Simulation summary

Within RPBE, IrCo2Mn3Ge6 (Cmmm) (remark: doubtful: it includes the strain energy of another functional's geometry) is found to have a formation energy of -0.11 eV atom⁻¹.
Within DFT-PBE, Cu substituting for Ag in Na3AgO (R-3m) (1 in 7) (remark: doubtful: it includes the strain energy of another functional's geometry) is found to have a ΔE_sub of 0.87 eV.
Measurements on Si (Fd-3m) find a shear modulus of 66.6 GPa (isotropic aggregate from single-crystal elastic constants), a Young's modulus of 169 GPa (along cantilever length), a C11 of 165.7 GPa (single crystal, 293 K, ultrasonic), a C12 of 63.94 GPa (300 K), a C44 of 79.5 GPa (cubic, single crystal, 298 K, picosecond acoustics) and a Poisson's ratio of 0.28 (cubic). c-silicon was studied in MACE-MPA-0 (machine-learned potential), where its arithmetic mean of the Voigt and Reuss shear moduli equals 49.13 GPa, its Young's modulus E in the Hill approximation equals 123.9 GPa, its C11 equals 127.3 GPa, its C12 equals 65.87 GPa, its C44 equals 67.29 GPa and its Poisson's ratio (Voigt–Reuss–Hill average) equals 0.261.
Neutral V_As (next to 1 Ga and 3 In) in ordered In0.75Ga0.25P0.5As0.5 (P3m1) (32-atom cell, from the pure elements) was studied in SevenNet-l3i5 (machine-learned potential), where its formation energy equals 1.94 eV.